## monoclinic Au1 F6 Y1 in C2/c
DFT (r2SCAN) results
ΔEf: -2.8 eV/atom

## monoclinic S5 Sb2 Si1 in C2/c
r2SCAN+rVV10 results
mean atomic volume: 26 Å³/atom